| formula | symmetry | system | functional | remark | result |
|---|---|---|---|---|---|
| gaseous RhCl4 | - | name: rhodium tetrachloride | ωB97M-V without VV10//ωB97X-D3(BJ) | - | magnitude of the dipole moment 0.37 D |
| H/Ge(110) | - | reaction H* + H* → H2(g) (recombinative desorption) at two top atoms that surface each other across a trough (Ge-H and Ge-H), lateral cell area of 1.36 nm² | rev-vdW-DF2//r²SCAN+rVV10 | not checked against measurements | energy change of reaction, final state = separated products 1.40 eV; reaction energy to the adsorbed products, before desorption 1.37 eV; energy required to desorb the gaseous product 0.03 eV |
| SiBr* on Si-terminated t-WSi2(112) | - | - | rev-vdW-DF2 | - | shortest Si_ads–Si_surf distance 2.30 angstrom; shortest Si-W distance (adsorbate Si, surface W) 2.51 angstrom; Si-Br bond length of the adsorbed species 2.25 angstrom |
| V_O at the 180° (100) domain wall in orthorhombic Pca2_1 Hf0.5Zr0.5O2 | - | with the tetragonal pattern reversed and the polar layers in register, cations ordered in planes that alternate along c, charge +2, defect at (0.25, 0.75, 0.25) of the non-polar parent's cell, 3-fold O site, one defect per 51 Å² of wall, wall moving with oxygen crossing the cation plane | HSE06 on r²SCAN+rVV10 geometries | not checked against measurements; the wall slides freely from some places; the top may be too high, as the path runs back on itself; a well on the path isn't counted; uncorrected for its images' field, which can attract the wall | highest overall energy barrier for domain-wall motion past the defect in the easier direction 1.322 eV; largest overall uphill energy for the domain wall to get past the defect, harder of the two directions 1.405 eV |
| gaseous Ir(PF3)3⁻ | - | singlet, anion of: tris(trifluorophosphine)iridium | ωB97X-D3(BJ) | - | Hirshfeld charge on Ir -0.34 e; Hirshfeld charge on each trifluorophosphine ligand -0.22 e |
| diamond cubic Si | Fd-3m | Bi on Si's site, net spin 0 μB at charge +1 and 1 μB at charge 0 | HSE | depends on the cell's size; such barriers missed their lab check, and real ones can be far lower | electron capture barrier Eb (classical, CCD, initial charge state q = +1) 0.01 eV; Eb (Marcus), electron capture, q = +1 0.01 eV |
| fluorinated α-Al2O3(0001) with 15.3 F/nm² | - | ligand transfer F* + AlCl(CH3)2 → Cl* + AlF(CH3)2, which hands Cl to a top Al atom (originally bonded to 3 O and 3 F; already with 2 Cl in place of as many F), A = 1.37 nm² per surface cell | ωB97M-V//r²SCAN+rVV10 | not checked against measurements | binding energy of the reactant on the surface before reaction (negative if bound) -0.45 eV |
| isolated system of one neutral oxygen atom and one neutral yttrium atom | - | lowest potential curve found, separated-atom asymptote set to zero | scalar-relativistic LDA | not checked against measurements | interatomic potential energy U(r) at r = 0.15 Å 10294.6 eV; interatomic potential energy U(r) at r = 0.2 Å 6026.6 eV; interatomic potential energy U(r) at r = 0.25 Å 3846.1 eV; interatomic potential energy U(r) at r = 0.3 Å 2532.1 eV; interatomic potential energy U(r) at r = 0.35 Å 1723.0 eV; interatomic potential energy U(r) at r = 0.4 Å 1211.1 eV |
| TiN(100) (clean surface) | - | Si atom (bonded to N and 3 C) of intact adsorbed trimethyl(pyrrolidino)silane, surface coverage 0.86 nm⁻² | r²SCAN ΔSCF on r²SCAN+rVV10 geometries | not checked against measurements; the hole is probably overscreened in this small cell | core-level Si 2p3/2 binding-energy shift (relative to Si bonded to N and 3 C in gaseous SiMe3(NC4H8), after adding the adsorbate-free surface's work function) -0.46 eV; final-state (screening) part of the Si 2p3/2 shift (relative to Si bonded to N and 3 C in gaseous SiMe3(NC4H8), after adding the adsorbate-free surface's work function) -1.60 eV |
| Ru (0001), bare | - | reaction HfCp(NMe2)3 → C11H22HfN3* + H* (by C-H scission; HfCp(NMe2)3 = (cyclopentadienyl)tris(dimethylamido)hafnium) at a full inhibitor layer of acetic acid (bound by AcOH → C2H3O2* + ½ H2; 7.6 per nm²), A = 1.57 nm², P = 10 Pa | transition-state theory on optB88-vdW//r²SCAN+rVV10 | not checked against measurements; from a constrained structure, not a true saddle; the inhibitors move aside, over an unknown barrier; with estimated vibrations | Arrhenius activation energy of the surface reaction starting from the adsorbed state at 250 °C 4.57 eV; log10 k_fwd (k_fwd in s⁻¹, adsorbed reactant) at 250 °C -35.7; base-10 logarithm of the reactive sticking coefficient, 250 °C -48.4 |
| I in place of one Cu atom 4.1 Å below the Cu(111) surface | - | - | rev-vdW-DF2 | - | I height above the topmost atoms of the clean surface -4.06 angstrom; shift of I from its lattice site 0.08 angstrom; nearest I–Cu separation 2.63 angstrom; q_Bader(I) -0.09 e; largest shift in a host atom's position 0.25 angstrom |
| amorphous InGaZnO4 quenched at 270 K/ps | - | O atom (bonded to 2 In, 1 Ga and 1 Zn; 3.56 Å from the defect) at an O vacancy (charge 0; the missing O was bonded to 1 In and 2 Ga; nearest metals Ga at 1.4 Å, Ga at 1.5 Å, In at 2.3 Å, In at 3.3 Å and In at 3.7 Å) | r²SCAN | such values missed their lab check; a learned potential made the glass; includes a lasting rearrangement of the glass | ¹⁷O quadrupole coupling constant (C_Q) 2.86 MHz; quadrupole asymmetry parameter η 0.43 |
| gaseous GaMe2(NiPr2) | - | name: (diisopropylamido)dimethylgallium | ωB97M-V//ωB97X-D3(BJ) | the ion is at best metastable | Ga 4p character of the excess-electron orbital in the relaxed anion 45 %; Ga 4s character of the excess-electron orbital in the relaxed anion 16 %; C 2p character of the excess-electron orbital in the relaxed anion 8 %; N 2p character of the excess-electron orbital in the relaxed anion 8 %; H 1s character of the excess-electron orbital in the relaxed anion 6 %; C 2s character of the excess-electron orbital in the relaxed anion 4 % |
| amorphous SiO2 after drying, with 1.4 free OH/nm² and exposed, strained Si centers | - | F atom (bonded to Si of the surface; one of 2 alike) of reacted HfF4 (split into F2Hf (on O) and 2 × F (on Si)), surface coverage 0.69 nm⁻² | HSE06 ΔSCF on r²SCAN+rVV10 geometries | not checked against measurements; one small patch, and a learned potential made the glass; the surface is metastable, as it has a lower form; other products may be lower | F 1s XPS chemical shift referenced to the F atom bonded to Hf in the free HfF4 molecule -0.26 eV |
| gas-phase ion-pair process e⁻ + RuCl(OH) → RuCl⁺ + OH⁻ + e⁻ | - | - | PBE0-D3(BJ)//ωB97X-D3(BJ) | not checked against measurements | thermodynamic threshold (T = 0 K) 10.31 eV |
| 2H-WS2 | - | substitutional Au impurity at the W site, at the chemical-potential limit giving the lowest formation energy, Δμ(Au) = -0.18 eV, Δμ(W) = -2.74 eV (elemental references) | r²SCAN+rVV10 with HSE06 band edges | not checked against measurements | ΔEf(q = +1) with the Fermi energy at the VBM 4.32 eV; ΔEf(q = 0) with the Fermi energy at the VBM 4.46 eV; ΔEf(q = -1) with the Fermi energy at the VBM 5.08 eV; formation energy with the Fermi level at midgap 4.29 eV |